First-principles data

Task: estimate the r2SCAN+D4 result for ScHgSBr in Pmmn.
Answer: magnetic moment 0.00 μB/atom

Task: estimate the r2SCAN+rVV10 result for Lu₂SrPo₄ in P2/m.
Answer: magnetic moment 0.00 μB/atom

Q: What does HSE06 give for Ga₃InO₆ in R3?
A: The magnetic moment is 0.00 μB/atom.

Q: What does r2SCAN+rVV10 give for AuSe2Cl in Cmcm?
A: The magnetic moment is 0.00 μB/atom.